First-principles data

Crystal & Space group & Case & Functional & Remark & Quadrupole interaction constant eQV_zz/h for zirconium-91 [MHz] & net unpaired spin inside the atomic Voronoi polyhedron [electrons] \\
\hline
monoclinic ZrO2 & P21/c & Al on Zr's site next to La on Zr's site, charge -1, spin 1/2, about C1 symmetry, nucleus: Zr with 7 O at 2.02 to 2.34 Å, 3.62 Å from the atom with the most spin & PBEsol on HSE06 geometries & this charge is never the stable one & -28.4 & 0.001 \\